amorphous phase of In-Ga-Zn-O with 3:2:1 cation stoichiometry, O atom (of those within 4 Å) whose 1s level changes most at an O vacancy (charge +2) by LAK with a full core hole on r²SCAN geometries (remark: such values missed their lab check; a learned potential made the glass; some sites aren't minima in HSE06; some sites include a lasting rearrangement of the glass) → centroid of the O K-edge absorption (over 528 to 548 eV, with 1 eV broadening, calibrated to ZnO's measured peak, mean over the 3 sites where it's bonded to 3 In) 538.15 eV, centroid of the O K-edge absorption (over 528 to 548 eV, with 1 eV broadening, calibrated to ZnO's measured peak, mean over the 4 sites where it's bonded to 3 In and 1 Ga) 538.61 eV, centroid of the O K-edge absorption (over 528 to 548 eV, with 1 eV broadening, calibrated to ZnO's measured peak, mean over the 3 sites where it's bonded to 4 In) 538.27 eV, centroid of the O K-edge absorption (over 528 to 548 eV, with 1 eV broadening, calibrated to ZnO's measured peak, mean over the 3 sites where it's bonded to 1 In and 2 Ga) 538.29 eV, centroid of the O K-edge absorption (over 528 to 548 eV, with 1 eV broadening, calibrated to ZnO's measured peak, mean over the 5 sites where it's bonded to 1 In, 1 Ga and 1 Zn) 538.55 eV, centroid of the O K-edge absorption (over 528 to 548 eV, with 1 eV broadening, calibrated to ZnO's measured peak, mean over the 3 sites where it's bonded to 1 In, 1 Ga and 2 Zn) 538.38 eV
amorphous phase of In-Ga-Zn-O with 2:3:1 cation stoichiometry, random O atom, pristine by r²SCAN with half a core hole (remark: such values missed their lab check; a learned potential made the glass) → centroid of the O K-edge absorption (over 528 to 548 eV, with 1 eV broadening, calibrated to ZnO's measured peak, mean over the 3 sites where it's bonded to 2 Ga and 2 Zn) 539.29 eV, centroid of the O K-edge absorption (over 528 to 548 eV, with 1 eV broadening, calibrated to ZnO's measured peak, mean over the 4 sites where it's bonded to 3 Ga) 539.31 eV, centroid of the O K-edge absorption (over 528 to 548 eV, with 1 eV broadening, calibrated to ZnO's measured peak, mean over the 9 sites where it's bonded to 2 In and 1 Ga) 538.80 eV, centroid of the O K-edge absorption (over 528 to 548 eV, with 1 eV broadening, calibrated to ZnO's measured peak, mean over the 3 sites where it's bonded to 2 In and 2 Ga) 538.88 eV, centroid of the O K-edge absorption (over 528 to 548 eV, with 1 eV broadening, calibrated to ZnO's measured peak, mean over the 6 sites where it's bonded to 2 In, 1 Ga and 1 Zn) 538.72 eV, centroid of the O K-edge absorption (over 528 to 548 eV, with 1 eV broadening, calibrated to ZnO's measured peak, mean over the 13 sites where it's bonded to 1 In and 2 Ga) 538.97 eV
amorphous-phase InGaZnO<sub>4</sub>, hydroxyl's O at interstitial H (charge +1) by r²SCAN with a full core hole (remark: such values missed their lab check; a learned potential made the glass; some sites aren't minima in HSE06; some sites include a lasting rearrangement of the glass) → centroid of the O K-edge absorption (over 528 to 548 eV, with 1 eV broadening, calibrated to ZnO's measured peak, mean over the 4 sites where it's bonded to 2 In) 539.41 eV, centroid of the O K-edge absorption (over 528 to 548 eV, with 1 eV broadening, calibrated to ZnO's measured peak, mean over the 7 sites where it's bonded to 2 In and 1 Ga) 539.36 eV
Ga-Zn-O in the amorphous phase (Ga:Zn at. ratio 2:1), hydroxyl's O at interstitial H (charge +1) by LAK with a full core hole on r²SCAN geometries (remark: such values missed their lab check; a learned potential made the glass; some sites include a lasting rearrangement of the glass) → centroid of the O K-edge absorption (over 528 to 548 eV, with 1 eV broadening, calibrated to ZnO's measured peak, mean over the 10 sites where it's bonded to 1 Ga and 1 Zn) 539.68 eV, centroid of the O K-edge absorption (over 528 to 548 eV, with 1 eV broadening, calibrated to ZnO's measured peak, mean over the 8 sites where it's bonded to 1 Ga and 2 Zn) 539.42 eV, shift of the onset of the O K-edge absorption (relative to the same atom without the defect, mean over 32 sites) 1.76 eV, shift of the onset of the O K-edge absorption (relative to the same atom without the defect, lowest of 32 sites) 0.92 eV, shift of the onset of the O K-edge absorption (relative to the same atom without the defect, highest of 32 sites) 2.58 eV, scatter (1σ) of the shift of the onset of the O K-edge absorption (over 32 sites) 0.44 eV